ferroelectric orthorhombic hafnium oxide, zirconium-silicon pair (ZrHf–SiHf) by HSE06 → binding energy of the complex (> 0 is attractive) for Si_Hf^+ + Zr_Hf^0 ⇌ (Si_Hf-Zr_Hf)^+ 0.02 eV, binding energy of the complex (> 0 is attractive) for Si_Hf^0 + Zr_Hf^0 ⇌ (Si_Hf-Zr_Hf)^0 0.02 eV, binding energy of the complex (> 0 is attractive) for Si_Hf^- + Zr_Hf^0 ⇌ (Si_Hf-Zr_Hf)^- 0.03 eV, binding energy of the complex (> 0 is attractive) for Si_Hf^2- + Zr_Hf^0 ⇌ (Si_Hf-Zr_Hf)^2- 0.04 eV